* bare Ru(0001), reaction HfI4 → HfI3* + I* at a full inhibitor layer of butanethiol (bound by BuSH → C4H9S* + ½ H2; 5.7 per nm²), less one molecule per cell,, 1.57 nm² cell: rev-vdW-DF2//r2SCAN+rVV10 (remark: not checked against measurements; the top may be a constrained point on the way into the layer) energy of the transition state with respect to the separated reactants 2.43 eV, shift of the transition-state energy by the inhibitor, inhibited less uninhibited surface, each at its best site 7.36 eV
* bare (110) face of tungsten, reaction HfCp2Me2 → Hf(C5H5)2Me* + Me* (HfCp2Me2 = bis(cyclopentadienyl)dimethylhafnium) at a full inhibitor layer of trimethoxy(propyl)silane (bound by Si(nPr)(OMe)3 → SiC5H13O2* + CH2O* + ½ H2; 2.0 per nm²), 1.48 nm² cell: rev-vdW-DF2//r2SCAN+rVV10 (remark: not checked against measurements; an unconfirmed saddle; the inhibitors move aside, over an unknown barrier) energy of the transition state with respect to the separated reactants 1.14 eV, ΔE‡ (from the adsorbed state) 1.85 eV, shift of the transition-state energy by the inhibitor, inhibited less uninhibited surface, each at its best site 3.02 eV
* amorphous Si3N4, reaction Si-N + NH3 → Si-NH2 + H-N of one molecule with one Si-N bond, mean over 3 typical bonds: r2SCAN on r2SCAN+rVV10 geometries (remark: barely checked against measurements; a learned potential made the glass; probably about 0.2 eV too low, to judge by coupled cluster on molecules; many such bonds gave no path; at some sites the attacked bond doesn't fully break; at some sites a higher saddle may lie on the way) energy of the activated complex relative to the free gas and the bare glass 3.01 eV
* amorphous Al2O3 with 7.2 OH per nm², reaction O-H* + Hf(MeCp)2Me(OMe) → O-Hf(MeCp)2(OMe)* + CH4 (Hf(MeCp)2Me(OMe) = methoxo(methyl)bis(methylcyclopentadienyl)hafnium), 2.22 nm² cell: ωB97M-V//r2SCAN+rVV10 (remark: r2SCAN+rVV10 missed its lab check on barriers; one patch of a glass that a learned potential made; the slab has a lower form) energy of the transition state with respect to the separated reactants -0.77 eV
* amorphous SiO2 with 4.1 OH/nm², reaction [C2H3O2]* + CoCp2 → C5H5* + [C2H3O2]Co(C5H5) (CoCp2 = bis(cyclopentadienyl)cobalt) at a full inhibitor layer of acetic acid (bound by AcOH + OH* → C2H3O2* + H2O; 3.4 per nm²), 1.45 nm² cell: r2SCAN+rVV10 (remark: not checked against measurements; a higher saddle may lie on the way; from a constrained structure, not a true saddle; one patch of a glass that a learned potential made; the slab has a lower form) energy of the transition state with respect to the separated reactants 0.94 eV, ΔE‡ (from the adsorbed state) 1.55 eV
* amorphous HfO2 with 6.7 OH per nm², reaction O-H* + HfCp(NMe2)3 → O-Hf(C5H5)(NMe2)2* + HNMe2 (HfCp(NMe2)3 = (cyclopentadienyl)tris(dimethylamido)hafnium) at a full inhibitor layer of ethanol (bound by EtOH + OH* → C2H5O* + H2O; 5.9 per nm²), 1.19 nm² cell: rev-vdW-DF2//r2SCAN+rVV10 (remark: not checked against measurements; a surface atom is drawn up, over an unknown barrier; an unconfirmed saddle; one patch of a glass that a learned potential made) energy of the transition state with respect to the separated reactants 1.78 eV, ΔE‡ (from the adsorbed state) 2.48 eV, shift of the transition-state energy by the inhibitor, inhibited less uninhibited surface, each at its best site 3.18 eV
* bare Mo(110), reaction HfCl4 → HfCl3* + Cl* at a full inhibitor layer of (dimethylamino)trimethylsilane (bound by SiMe3(NMe2) → SiC5H14N* + ½ H2; 2.0 per nm²), less one molecule per cell,, 1.54 nm² cell: r2SCAN+rVV10 (remark: not checked against measurements) energy of the transition state with respect to the separated reactants -3.32 eV, ΔE‡ (from the adsorbed state) 0.11 eV, shift of the transition-state energy by the inhibitor, inhibited less uninhibited surface, each at its best site -0.13 eV, adsorbed-product state energy with respect to the isolated reactants -3.42 eV
* bare TiN(100) surface, reaction RuCp2 → C10H9Ru* + H* (by C-H scission, with the H going to the surface's N; RuCp2 = bis(cyclopentadienyl)ruthenium) at a full inhibitor layer of aniline (bound by aniline → C6H6N* + ½ H2; 4.5 per nm²), 1.78 nm² cell: rev-vdW-DF2//r2SCAN+rVV10 (remark: not checked against measurements; from a constrained structure, not a true saddle) energy of the transition state with respect to the separated reactants 4.44 eV, shift of the transition-state energy by the inhibitor, inhibited less uninhibited surface, each at its best site 4.03 eV